First-principles data

crystal  space group  system  theory  remark  result
[Ni(NH3)(OH)(H2O)4]⁺ in aqueous solution  -  octahedral structure, 2S + 1 = 3  ωB97M-V/SMD//B3LYP-D4 with 12 explicit outer waters  -  total intrinsic atomic orbital charge on the outer waters 0.04 e
ion-pair production in the gas phase (e + SbOCl2 → SbOCl⁺ + Cl⁻ + e)  -  -  PBE0-D3(BJ)//ωB97X-D3(BJ)  not checked against measurements  thermochemical threshold energy at 0 K 8.22 eV
bare W(110)  -  reaction [C5H4N]* + HfCp2Me2 → Me* + [C5H4N]Hf(C5H5)2Me* (HfCp2Me2 = bis(cyclopentadienyl)dimethylhafnium) at a full inhibitor layer of pyridine (bound by pyridine → C5H4N* + ½ H2; 4.7 per nm²), less one molecule per cell,, 1.48 nm² cell, gas at 10 Pa  transition-state theory on optB88-vdW//r2SCAN+rVV10  not checked against measurements; from a constrained structure, not a true saddle; the product can fall back, so it assumes a further step that takes 1 s; with estimated vibrations  log10 of the net rate per site in s⁻¹, ignoring competing reactions (150 °C) -16.8; log10 of the net rate per site in s⁻¹, ignoring competing reactions (250 °C) -16.6; log10 of the net rate per site in s⁻¹, ignoring competing reactions (350 °C) -16.6
gaseous MoCp(OH)  -  name: (cyclopentadienyl)(hydroxo)molybdenum  binary-encounter-Bethe (BEB) theory on Hartree-Fock orbitals with an ωB97M-V threshold  not checked against measurements; Hartree-Fock's electronic state may differ from DFT's  total electron-impact ionization cross section at 50 eV 17.2 Å²; total electron-impact ionization cross section at 70 eV 18.2 Å²; total electron-impact ionization cross section at 100 eV 17.7 Å²; total electron-impact ionization cross section at 200 eV 14.2 Å²; total electron-impact ionization cross section at 500 eV 8.41 Å²; total electron-impact ionization cross section at 1000 eV 5.12 Å²
4H-SiC(11-20):H  -  reaction H* + H* → H2(g) (recombinative desorption) at two bonded surface atoms (Si-H and C-H), cell cross-section 1.07 nm² parallel to the surface  ωB97M-V//r2SCAN+rVV10  not checked against measurements  reaction energy (to the separated products) 3.17 eV; reaction energy (to the adsorbed products, before desorption) 3.05 eV; desorption energy of the gaseous product 0.12 eV
bixbyite In2O3  Ia-3  Cu-on-In substitution, In site, CN = 6 (O), d_avg = 2.18 Å, M = 3 μB (q = +1), 2 μB (q = 0)  HISS  the spin is unsure; such values missed their lab check  relaxation energy (charge +1, from the geometry of charge 0) 1.01 eV; Huang Rhys factor (charge +1, from the geometry of charge 0) 33; effective phonon energy (charge +1, along the +1/0 configuration coordinate) 27 meV; relaxation energy (charge 0, from the geometry of charge +1) 1.23 eV; Huang Rhys factor (charge 0, from the geometry of charge +1) 34; effective phonon energy (charge 0, along the +1/0 configuration coordinate) 32 meV
amorphous SiO2 slab bearing 4.1 surface Si-CH3 groups per nm²  -  reaction Ru(tmm)(CO)3 → Ru(tmm)(CO)2* + CO (Ru(tmm)(CO)3 = tricarbonyl(trimethylenemethane)ruthenium), surface cell area 1.45 nm², p = 10 Pa  transition-state theory on optB88-vdW//r2SCAN+rVV10  r2SCAN+rVV10 missed its lab check on sticking probabilities; may include the release of crowding strain; one patch of a glass that a learned potential made; the saddle may be that of another motion; the slab may have a lower form  log10 of the net rate per site in s⁻¹, ignoring competing reactions (150 °C) -11.3; log10 of the net rate per site in s⁻¹, ignoring competing reactions (250 °C) -8.8; log10 of the net rate per site in s⁻¹, ignoring competing reactions (350 °C) -7.0; log10 of the net rate per site in s⁻¹, ignoring competing reactions (450 °C) -5.8
rutile-type TiO2 with 1 Zn and 2 Ta substituted on the Ti sublattice per 8-formula-unit cell  -  stress-free Imm2 phase, lowest-energy configuration sampled, parent rutile axes ordered a ≤ b  DFT-PBEsol  not checked against measurements; functionals disagree on whether it's polar; undoped rutile TiO2 comes out much too soft; includes local shifts around the defects  mean polar displacement of Ti along a 0.033 Å; mean polar displacement of Ti along b 0.033 Å; mean polar displacement of Ti along c 0.000 Å
monolayer CuInP2S6 in the CuInP2S6-type structure  -  paraelectric structure with the lattice parameters of the polar phase, at a biaxial strain of +2%  r2SCAN+rVV10  not checked against measurements  energy relative to the polar form 317.53 meV per 10-atom cell
a-InGaZnO4 obtained at a quenching rate of 3 K ps⁻¹  -  O atom (bonded to 1 In and 2 Ga; 3.33 Å from the defect) at interstitial H (charge -1; as a hydroxyl; nearest metals Zn at 2.4 Å, Ga at 2.5 Å, In at 2.6 Å, In at 2.7 Å and Zn at 3.0 Å)  HSE06 on r2SCAN geometries  such values missed their lab check; a learned potential made the glass; it may ionize in a larger cell; metals trap two of the electrons, and in HSE06 such forms are almost never as stable as charge +1; includes a lasting rearrangement of the glass  quadrupole coupling C_Q of ¹⁷O 4.96 MHz
amorphous MoO3 slab with a surface OH density of 4.1 per nm², modeling the native oxide on molybdenum  -  reaction O-H* + MoOF4 → O-MoOF3* + HF, cell footprint 1.46 nm²  r2SCAN+rVV10  not checked against measurements; one patch of a glass that a learned potential made; other bonds change too; the product isn't quite the equation's  reaction energy (from the separated reactants to the separated products) 0.19 eV
Ti at the (11-22)[1-100] symmetric tilt grain boundary in hcp Ru  -  solute in place of Ru, solute density per area 1.06 nm⁻²  DFT (r2SCAN)  -  shortest Ti-Ru distance 2.64 Å; Bader charge of the Ti solute 1.46 e; expansion normal to the boundary, relative to the clean one 0.01 Å